DFT results

Formula, Space group, System, Method, Remark, Result
reaction AlH(acac)* → Al(acac)* + H* on Co(0001), -, acac: acetylacetonate, rev-vdW-DF2, this method puts whole depositions too far uphill, reaction energy with each species adsorbed separately -0.11 eV
isolated Ir adatom on W(110) with a 0.5 ML (2×1) overlayer of O occupying threefold hollow sites, -, -, transition-state theory on r2SCAN+rVV10, this method missed its lab check on barriers, site-to-site jump frequency per path along the easiest direction at 25 °C 2.3e-10 s⁻¹; site-to-site jump frequency per path along the easiest direction at 100 °C 5.8e-06 s⁻¹; site-to-site jump frequency per path along the easiest direction at 250 °C 0.60 s⁻¹; site-to-site jump frequency per path along the easiest direction at 400 °C 360 s⁻¹
"SiH4 adsorbed on (112)-oriented, Si-terminated tetragonal MoSi2 after prior adsorption of 14.5 F atoms/nm²", -, surface cell area 1.24 nm², rev-vdW-DF2, this method missed its lab check on clean surfaces; the surface itself rearranges; the layer has a lower arrangement that the search missed; may include a further rebuilding of the surface, Ead (negative = bound) -0.31 eV; adsorption energy difference from the bare surface (positive if weaker) -0.08 eV
the aqueous oxidation of the Ge-Si bond of Ge(OH)3-SiH3 (a cluster model of SiGe) by HO2⁻, -, "3 further explicit waters, etchant at 1 mol/L, multistep oxidation", ωB97M-V/SMD//B3LYP-D4, this method missed its lab check, "Eel(reactant complex) − Eel(separated reactants) -61.1 kJ/mol; ΔE_elec of TS1 (Si-O formation) vs. separated reactants -55.5 kJ/mol; electronic energy of the first intermediate relative to the separated reactants (with the bond whole) -77.0 kJ/mol; ΔE(TS2, Ge–Si cleavage) relative to separated reactants -64.3 kJ/mol; electronic energy of the second intermediate relative to the separated reactants (with the bond broken and nothing in its place) -124.6 kJ/mol; electronic energy of the third transition state relative to the separated reactants (Si-O forms and H transfer) -82.8 kJ/mol"
quartz (silica), P3_221, "hydrogen interstitial defect paired with interstitial oxygen, charge -1, atom: Si with 5 O at 1.67 to 1.75 Å, 1.4 Å from the defect", r2SCAN ΔSCF, such values missed their lab check; the frozen core may make Si's shifts 10 to 20% too large, Si 2p binding energy shift with respect to the pristine bulk -1.77 eV; initial-state contribution to the Si 2p core-level shift relative to the perfect crystal -1.60 eV; core-hole screening component of the silicon 2p XPS chemical shift vs. the defect-free crystal -0.17 eV
hexagonal lanthanum oxide, P-3m1, "substitutional nitrogen impurity at the oxygen site paired with a vacant lanthanum site, charge +1, spin 1/2, on the O site with 4 La at a mean 2.39 Å, about C1 symmetry, nucleus: O with 1 N at 1.36 Å and 3 La at 2.59 to 2.67 Å, 1.36 Å from the atom with the most spin", DD-PBE0 on HSE06 geometries, -, a_iso(¹⁷O) -17.0 MHz; ¹⁷O anisotropic HFCC A_aniso (A∥ = A_iso + 2A_aniso) -29.1 MHz; oxygen-17 quadrupole coupling constant (QCC) -11.5 MHz; spin-up minus spin-down electron count in the atom's Voronoi cell 0.164 electrons
fluorinated bixbyite In2O3(111) with 3.4 F/nm², -, "reaction In(NH3)2* + 3 F* → In vacancy + InF3(NH3)2(g) at a top In atom (originally bonded to 3 O and 3 F), 1.78 nm² surface cell", RPBE//r2SCAN+rVV10, not checked against measurements; a state may be metastable, E_des(etch product) 1.64 eV
non-crystalline Al2O3 with 7.2 surface OH groups per square nanometer, -, "reaction Mo(CO)6 → Mo(CO)5* + CO at a full inhibitor layer of pivalic acid (bound by tBuCOOH + OH* → C5H9O2* + H2O; 3.6 per nm²), less one molecule per cell,, 1.11 nm² supercell", r2SCAN+rVV10, one patch of a glass that a learned potential made; the slab has a lower form, atoms-in-molecules (AIM) charge of the reacting O atom at the transition state -1.42 e; atoms-in-molecules (AIM) charge of the reacting Mo atom at the transition state 1.43 e; atoms-in-molecules (AIM) charge of the reacting C atom at the transition state 1.18 e
the Σ51 (117)[1-10] symmetric tilt grain boundary in fcc Al, -, -, DFT-r2SCAN, -, nearest-neighbor Al-Al distance (shortest) 2.68 Å
interstitial O near the interface of amorphous HfO2 on amorphous SiO2, -, "1.8 Å into the amorphous HfO2 from interface 2, bonded to 4 Hf at charge +2, bonded to 2 Hf + 1 Si at charge -2", DFT-r2SCAN, one site in one model; includes a wider rearrangement of the stack; the defect moves or rebonds away from this site; not converged with the cell's size; the same calculation in HSE06 missed its lab check, (+2/0) charge transition level above the VBM of amorphous HfO2 0.48 eV
gas-phase dissociative electron attachment e⁻ + GeH3(NHMe) → GeH3⁻ + NHMe, -, -, r2SCAN-D4//ωB97X-D3(BJ), not checked against measurements, thermodynamic energy threshold E_thr at 0 K 1.41 eV
added Na atom in a-AlN, -, "defect charge +1, ensemble average over cells", DD-PBE0 on r2SCAN geometries, not checked against measurements; a learned potential made the glass; a lower path may be missing, "migration energy barrier to a distance of 10 Å, referenced to the lowest site 3.14 eV"
"the aqueous conversion of [MoF(OH)5]²⁻ (octahedral, triplet) to [MoOF(OH)3]²⁻ (trigonal bipyramidal, singlet)", -, balanced by liquid water, ωB97M-V/SMD//B3LYP-D4 with no outer waters, not checked against measurements, ΔG⦵ at 25 °C 16.9 kJ/mol
surface step CH3OH* + F* → CH3O* + HF* on an Mo(110) slab carrying 10.7 preadsorbed F atoms per nm², -, surface cell area 1.12 nm², rev-vdW-DF2, "this method missed its lab check on clean surfaces' barriers; the layer rearranges into a lower form than its reference; the layer rearranges into a higher form than its reference, and a lower one may exist; the layer has a lower arrangement that the search missed", energy barrier measured from the isolated adsorbed reactants 0.31 eV
"aqueous conversion of [Ni(OH)2(H2O)4]⁺ (octahedral, doublet) to [NiO(H2O)5]⁺ (octahedral, quartet)", -, liquid water as the balancing species, ωB97M-V/SMD//B3LYP-D4 with no outer waters, not checked against measurements, ΔG⦵ at 25 °C -7.7 kJ/mol
gaseous Ir(acac)(C4H6), -, name: (acetylacetonato)(butadiene)iridium, ωB97M-V//ωB97X-D3(BJ), not checked against measurements, vertical IE 7.15 eV; adiabatic ionisation energy 6.94 eV; adiabatic electron affinity EA_ad 0.12 eV; vertical photodetachment energy of the anion 0.36 eV
amorphous InGaZnO4, -, "O atom (of a hydroxyl; neighbours Ga at 1.86 Å (which has 4 O), Zn at 2.04 Å (4 O), Zn at 2.48 Å (5 O); H at 0.985 Å; 0.99 Å from the defect) at interstitial H (charge +1; as a hydroxyl; nearest metals Zn at 2.3 Å, Ga at 2.5 Å, Zn at 2.6 Å, Ga at 2.7 Å and Zn at 3.4 Å), 1 eV broadening, energy scale calibrated to ZnO's measured peak", LAK with a full core hole on r2SCAN geometries, not checked against measurements; a learned potential made the glass, oxygen K-edge photoabsorption cross section at peak 1 of 2 0.99 Mb; O K-edge absorption cross section at the 2nd of 2 peaks 1.43 Mb
RhSi (rhodium silicide), Pnma, N at a vacancy trap on the Rh sublattice, r2SCAN+rVV10 on rescaled r2SCAN geometries, not checked against measurements, log10 of the vacancy-to-host-atom ratio at which half of the nitrogen is trapped at 100 °C -30.5; log10 of the vacancy-to-host-atom ratio at which half of the nitrogen is trapped at 400 °C -17.0; log10 of the vacancy-to-host-atom ratio at which half of the nitrogen is trapped at 800 °C -10.8
organosilicate glass (SiCOH) with CH3/Si = 2/3 (Si27C18O45H54 model), -, "reaction Si-CH3 + H2O → Si-OH + CH4 of one molecule with one Si-CH3 bond, site selected for a low-lying product state, Si–C distance 1.84 Å, first shell of 3 O and 1 C for the attacked Si, 3 H and 1 Si for the leaving C, Si–C–neighbor angles 107°, 112°, 113°", r2SCAN+rVV10, not checked against measurements; the glass is a bond-switching model, pre-reactive complex energy relative to the separated reactants (free molecule and empty glass) -0.24 eV
clean (101) face of TiO2 in the anatase structure, -, "intact adsorbed MeOH, adsorption density 0.86 nm⁻²", r2SCAN on r2SCAN+rVV10 geometries, -, vacuum level with the adsorbate relative to that of the adsorbate-free surface -0.63 eV
aqueous Si–N bond cleavage in Si(OH)3-NHSiH3 (Si3N4 cluster model) by H2O with the assistance of HF, -, "3 added explicit waters, c(etchant) = 1 mol/L, along the associative path", ωB97M-V/C-PCM//B3LYP-D4, "this method missed its lab check; in ωB97M-V/SMD it lies below a neighboring minimum, so is no barrier from that side", Gibbs free energy of TS2 (Si–N bond cleavage with H transfer) relative to the separated reactants at 25 °C 29.7 kJ/mol
clean Ru(0001), -, "ordered monolayer of the carboxylic acid C7H6O2 (R-COOH → RCOO* + ½ H2, R = phenyl)", BEEF-vdW on rev-vdW-DF2 geometries, "not checked against measurements; a small difference, which magnifies errors", reaction energy per additional molecule as coverage goes from 3.17 to 3.97 nm⁻² (negative if favourable) -1.6 eV; reaction energy per additional molecule as coverage goes from 3.97 to 4.54 nm⁻² (negative if favourable) -0.5 eV
a free-standing (100) film of 8 cation layers cut from antipolar orthorhombic (Pbca) Hf0.5Zr0.5O2, -, "indexed on a 10.0 × 5.2 × 5.1 Å cell, Hf and Zr in alternate planes, bare", r2SCAN+rVV10, this method missed its lab check, "interlayer relaxation between cation layers 1 and 2 relative to the bulk (numbered from the surface, averaged over both faces) -2.1 %; interlayer relaxation between cation layers 2 and 3 relative to the bulk (numbered from the surface, averaged over both faces) 0.2 %; interlayer relaxation between cation layers 3 and 4 relative to the bulk (numbered from the surface, averaged over both faces) -0.1 %; interlayer relaxation between cation layers 4 and 5 relative to the bulk (numbered from the surface, averaged over both faces) 0.0 %"
gas-phase ion-pair formation e⁻ + mmp → Me2CO⁺ + CH2OMe⁻ (rearranged) + e⁻, -, parent molecule: 1-methoxy-2-methyl-2-propoxyl radical, B2GP-PLYP-D3(BJ)//ωB97X-D3(BJ), not checked against measurements, thermodynamic energy threshold E_thr at 0 K 7.71 eV
reactant complex of the gas-phase reaction MoO2Br2 + cyclo[NHSiH2NHSiH2] → MoO2(cyclo[NSiH2NHSiH2])Br + HBr, -, singlet; second reactant: a molecular model of a silazane ring of two Si; surface modeled: silicon nitride, ωB97X-D3(BJ), a structure keeps a stray imaginary mode, entropy change from the isolated reactants at 298 K and 1 bar -175.9 J/(mol K)
"otherwise H-covered Si0.75Ge0.25(001)-2×1, strained to the lattice of Si (−1.0%)", -, "reaction Ge2H6(g) → GeH3* + GeH3* (dissociative adsorption) at the two atoms of one dimer (bare Ge and bare Ge), 2.36 nm² cell", HSE06-D3(BJ)//r2SCAN+rVV10 with a ωB97M-V cluster correction, r2SCAN+rVV10 missed its lab check on barriers; one random arrangement of the alloy, transition-state energy relative to the adsorbed state 1.13 eV; ΔE‡ measured from the infinitely separated reactants 0.50 eV; overall kinetic barrier (largest cumulative energy climb between any state and a later one) 1.13 eV
polar-face SiO2/4H-SiC interface model 3, -, C atom (bonded to 1 O at 1.48 Å and 3 Si at 1.89 to 1.91 Å; 3.2 Å from the defect's centre; 0.8 Å into the 4H-SiC from the interface at the C face (000-1) of 4H-SiC) at a C dangling bond (backed by three Si) with added F (charge 0; at the interface at the C face (000-1) of 4H-SiC) in a stack, PBEsol ΔSCF on HSE06 geometries, atoms' shifts narrowly missed their lab check; one small model of the interface, "C 1s core-level shift relative to the mean binding energy inside defect-free 4H-SiC 1.64 eV; C 1s core-level shift in the initial-state approximation, relative to the average for atoms inside the 4H-SiC in the absence of the defect 1.41 eV; total minus initial-state C 1s core-level shift, both referenced to the mean line inside defect-free 4H-SiC 0.23 eV"
H interstitial in 2:1:3 (In:Ga:Zn) amorphous In-Ga-Zn oxide, -, model 5 (162 atoms/cell), DFT-r2SCAN, a learned potential made the glass; not checked against measurements; the RPA puts such levels lower in energy; the trap may ionise in a larger cell, "thermodynamic (+1/-1) level measured downwards from the conduction band minimum, with the site optimized separately for each charge state -0.99 eV"
an O vacancy in amorphous In-Zn oxide (In:Zn = 5:1), -, 174-atom sample no. 1, HISS, a learned potential made the glass; not checked against measurements, "thermodynamic (+2/0) level measured downwards from the conduction band minimum, with the site optimized separately for each charge state 0.02 eV"
reaction Ti(CH3CH(CH3)O)* → Ti* + CH3CH(CH3)O* on Al-terminated γ-TiAl(110), -, -, RPBE//rev-vdW-DF2, this method puts whole depositions too far uphill, reaction energy with each species adsorbed separately 0.74 eV
"β-Si3N4(0001) surface with OH and NH densities of 6.0 and 6.0 nm⁻², respectively", -, "reaction N-H* + Hf(NMe2)4 → N-Hf(NMe2)3* + HNMe2 (Hf(NMe2)4 = tetrakis(dimethylamido)hafnium) at a full inhibitor layer of bis(dimethylamino)dimethylsilane (bound by SiMe2(NMe2)2 + H* → SiC4H12N* + C2H7N; 2.0 per nm²), less one molecule per cell,, 1.50 nm² supercell", r2SCAN+rVV10, not checked against measurements; other bonds change too; the slab has a lower form, "reaction energy before product desorption, relative to the separated reactants 0.04 eV; reaction energy from the separated reactants to the separated products -0.45 eV"
Si (silicon), -, "substitutional gallium dopant paired with a substitutional gallium dopant, charge -1, spin 1/2, about D3d symmetry, nucleus: Si with 4 Si at 2.35 to 2.36 Å, 3.75 Å from the atom with the most spin, mean of 6 alike", PBEsol on HSE06 geometries, the isotropic part lacks core polarization, isotropic hyperfine constant a(²⁹Si) -16.2 MHz; anisotropic part b of the silicon-29 hyperfine interaction (where A∥ = a + 2b) -3.89 MHz